DFT results

## Ba2AgGaN (P21/m)
r²SCAN+rVV10 results
Ba-5d N(EF) per eV per Ba atom: 0.46
Ag-4d N(EF) per eV per Ag atom: 0.033
Ga-4s N(EF) per eV per Ga atom: 0.065
Ga-4p N(EF) per eV per Ga atom: 0.39
N-2p N(EF) per eV per N atom: 0.22

## TaCoGe (Pnma)
r²SCAN results
L* (CIELAB colour): 77
a*: 0.00
b* value: 1
CIELAB chroma C*: 1

## GdTeAt (Pmmn)
r²SCAN+rVV10 results
energy above hull (E_hull): 4 meV per atom
D_calc: 6.82 g/cm³
SOC-corrected formation energy: -1.428 eV per atom

## HfTaB2 (Amm2)
r²SCAN results
average QTAIM atomic volume of Hf: 12.4 Å^3
average QTAIM atomic volume of Ta: 14.7 Å^3
average QTAIM atomic volume of B: 10.5 Å^3